a-InGaO (In:Ga = 1:2), Ga atom (neighbours O at 1.81, 1.86 and 1.89 Å; nearest metal Ga at 3.00 Å; 1.82 Å from the defect) with the most spin in its sphere at an O vacancy with one H 2.5 Å away (charge 0; as H on metal; the missing O was bonded to 1 In and 3 Ga; the metals nearest to the vacant site are Ga at 1.8 Å, Ga at 2.0 Å, Ga at 2.3 Å, In at 2.6 Å and Ga at 3.2 Å) by HSE06 on r2SCAN geometries (remark: not checked against measurements; a learned potential made the glass; this method's Ga and In couplings were 30 to 70% too small in two measured radicals; the isotropic part lacks core polarization; this form is never the stable one in HSE06) → ⁶⁹Ga isotropic HFC constant 2085 MHz, ⁶⁹Ga principal hyperfine coupling (smallest in magnitude) 2011 MHz, ⁶⁹Ga hyperfine tensor eigenvalue of second-largest magnitude 2013 MHz, ⁶⁹Ga HFC tensor principal value of greatest magnitude 2231 MHz
a-InGaZnO (In:Ga:Zn = 1:2:1), Ga atom (neighbours O at 1.84, 1.90 and 1.96 Å; nearest metal Zn at 3.18 Å; 1.79 Å from the defect) with the most spin in its sphere at an O vacancy holding one H (charge 0; as H on metal; the missing O was bonded to 1 In, 1 Ga and 1 Zn; nearest metals Ga at 1.8 Å, Zn at 2.2 Å, In at 2.5 Å, Zn at 3.2 Å and Ga at 3.2 Å) by DFT (r2SCAN) (remark: not checked against measurements; a learned potential made the glass; this method's Ga and In couplings were 30 to 70% too small in two measured radicals; the isotropic part lacks core polarization; this form is never the stable one in HSE06) → ⁶⁹Ga isotropic HFC constant 2864 MHz, ⁶⁹Ga principal hyperfine coupling (smallest in magnitude) 2804 MHz, ⁶⁹Ga hyperfine tensor eigenvalue of second-largest magnitude 2804 MHz, ⁶⁹Ga HFC tensor principal value of greatest magnitude 2986 MHz
amorphous InGaZnO4 with a low mass density of 4.75 g cm⁻³, Ga atom (neighbours O at 1.81, 1.84, 1.90 and 1.91 Å; nearest metal Ga at 2.80 Å; 4.74 Å from the defect) at an O vacancy with one H 4.1 Å away (charge 0; as H on metal; the missing O was bonded to 1 In and 2 Ga; the metals nearest to the vacant site are In at 1.7 Å, Ga at 2.3 Å, Zn at 2.3 Å, Zn at 3.8 Å and Ga at 3.8 Å) by HSE06 on r2SCAN geometries (remark: not checked against measurements; a learned potential made the glass; this method's Ga and In couplings were 30 to 70% too small in two measured radicals; the isotropic part lacks core polarization; this form is never the stable one in HSE06) → ⁶⁹Ga isotropic HFC constant 80.0 MHz, ⁶⁹Ga principal hyperfine coupling (smallest in magnitude) 76.0 MHz, ⁶⁹Ga hyperfine tensor eigenvalue of second-largest magnitude 76.0 MHz, ⁶⁹Ga HFC tensor principal value of greatest magnitude 87.0 MHz
a-GaZnO (Ga:Zn = 5:1), Ga atom (neighbours O at 1.81, 1.87, 1.90 and 1.97 Å; H at 1.78 Å; nearest metal Ga at 2.66 Å; 1.78 Å from the defect) at an O vacancy holding one H (charge 0; as H on metal; the missing O was bonded to 3 Ga; nearest metals Ga at 1.6 Å, Ga at 1.7 Å, Ga at 2.3 Å, Ga at 3.3 Å and Ga at 3.4 Å) by LAK on r2SCAN geometries (remark: not checked against measurements; a learned potential made the glass; the isotropic part lacks core polarization; this form is never the stable one in HSE06) → ⁶⁹Ga isotropic HFC constant 247 MHz, ⁶⁹Ga principal hyperfine coupling (smallest in magnitude) 221 MHz, ⁶⁹Ga hyperfine tensor eigenvalue of second-largest magnitude 224 MHz, ⁶⁹Ga HFC tensor principal value of greatest magnitude 296 MHz
a-InGaZnO (In:Ga:Zn = 3:1:1), Ga atom (neighbours O at 1.87, 1.91 and 1.96 Å; nearest metal Ga at 2.89 Å; 1.64 Å from the defect) with the most spin in its sphere at an O vacancy with one H 2.4 Å away (charge 0; as H on metal; the missing O was bonded to 3 In and 1 Ga; the metals nearest to the vacant site are Ga at 1.6 Å, In at 2.3 Å, In at 2.5 Å, In at 3.6 Å and Ga at 3.8 Å) by LAK on r2SCAN geometries (remark: not checked against measurements; a learned potential made the glass; it may ionize in a larger cell; the isotropic part lacks core polarization; this form is never the stable one in HSE06) → ⁶⁹Ga isotropic HFC constant 3641 MHz, ⁶⁹Ga principal hyperfine coupling (smallest in magnitude) 3579 MHz, ⁶⁹Ga hyperfine tensor eigenvalue of second-largest magnitude 3581 MHz, ⁶⁹Ga HFC tensor principal value of greatest magnitude 3764 MHz
a-GaZnO (Ga:Zn = 1:5), metal with the most spin at an O vacancy (charge +1) by LAK on r2SCAN geometries (remark: not checked against measurements; a learned potential made the glass; the isotropic part lacks core polarization; such forms are almost never the stable ones; some sites aren't minima in HSE06; some sites have a separate and much higher structure than the next lower charge's) → mean isotropic hyperfine constant a_iso for ⁶⁹Ga over 17 sites where that is Ga 1385 MHz, lowest isotropic hyperfine constant a_iso for ⁶⁹Ga of 17 sites where that is Ga 445 MHz, highest isotropic ⁶⁹Ga hyperfine coupling constant among 17 sites where that is Ga 2098 MHz, scatter (1σ) of the isotropic ⁶⁹Ga hyperfine coupling over 17 sites where that is Ga 546 MHz
a-InGaZnO (In:Ga:Zn = 5:1:6), Ga atom (neighbours O at 1.79, 1.84 and 1.89 Å; nearest metal Zn at 2.78 Å; 1.64 Å from the defect) with the most spin in its sphere at an O vacancy holding one H (charge 0; as H on metal; the missing O was bonded to 1 In, 1 Ga and 2 Zn; nearest metals Ga at 1.6 Å, In at 2.0 Å, Zn at 2.6 Å, Zn at 2.7 Å and Zn at 2.7 Å) by DFT (r2SCAN) (remark: not checked against measurements; a learned potential made the glass; it may ionize in a larger cell; this method's Ga and In couplings were 30 to 70% too small in two measured radicals; the isotropic part lacks core polarization; this form is never the stable one in HSE06) → ⁶⁹Ga isotropic HFC constant 1131 MHz, ⁶⁹Ga principal hyperfine coupling (smallest in magnitude) 1078 MHz, ⁶⁹Ga hyperfine tensor eigenvalue of second-largest magnitude 1080 MHz, ⁶⁹Ga HFC tensor principal value of greatest magnitude 1236 MHz